Li2ClF in P4/mmm, No. 123 by DFT (LDA) (remark: doubtful: the cell and its end members may not have kept one structure) → LiCl–LiF mixing energy (Fm-3m endmembers as reference) 195.6 meV atom⁻¹